Calculated properties

1. Be4Si4SbNAs6 [P1, no. 1]: r²SCAN strong-absorption onset (α = 10 μm⁻¹) 2.663 eV, reflectance at 589 nm 32.63 %, RI at 589 nm 3.651, k (589 nm) 0.213, RI at 193 nm 1.767, k (193 nm) 2.746
2. Cs2LiAgBr4 (cesium lithium silver bromide) [P4mm, no. 99]: r²SCAN strong-absorption onset (α = 10 μm⁻¹) 4.574 eV, reflectance at 589 nm 8.641 %, RI at 589 nm 1.833, k (589 nm) 0.000, RI at 193 nm 2.391, k (193 nm) 0.453
3. GaAl3P4 [Pmm2], under -0.75% of biaxial strain in the (100) plane ({110} on the underlying cubic axes): r²SCAN strong-absorption onset (α = 10 μm⁻¹) 3.588 eV, reflectance at 589 nm 26.09 %, RI at 589 nm 3.088, k (589 nm) 0.003, RI at 193 nm 1.720, k (193 nm) 3.253
4. Te3SeO8 [Pm]: evGW@r²SCAN strong-absorption onset (α = 10 μm⁻¹) 5.668 eV, reflectance at 589 nm 11.96 %, RI at 589 nm 2.057, k (589 nm) 0.000, RI at 193 nm 2.892, k (193 nm) 0.911
5. CsMgAgS2 [Cmme]: DD-RSH-CAM strong-absorption onset (α = 10 μm⁻¹) 5.187 eV, reflectance at 589 nm 11.27 %, RI at 589 nm 2.011, k (589 nm) 0.000, RI at 193 nm 2.533, k (193 nm) 1.038
6. La3AgO6 (lanthanum silver oxide) [P2/m, no. 10]: SCAN+rVV10 strong-absorption onset (α = 10 μm⁻¹) 2.300 eV, reflectance at 589 nm 22.40 %, RI at 589 nm 2.768, k (589 nm) 0.268, RI at 193 nm 2.527, k (193 nm) 0.982
7. Ag2B2TeSe3 [P1]: evGW0@PBEsol strong-absorption onset (α = 10 μm⁻¹) 2.898 eV, reflectance at 589 nm 27.73 %, RI at 589 nm 3.225, k (589 nm) 0.003, RI at 193 nm 2.013, k (193 nm) 2.005
8. MgV3O4F4 [Pm, no. 6]: r²SCAN strong-absorption onset (α = 10 μm⁻¹) 0.608 eV, reflectance at 589 nm 2.146 %, RI at 589 nm 1.309, k (589 nm) 0.138, RI at 193 nm 1.982, k (193 nm) 0.737